According to DFT-r2SCAN, scandium rhodium platinum boride (Sc2Rh4Pt2B) (I4/mmm) has a DOS at EF of 0.72 per eV per atom.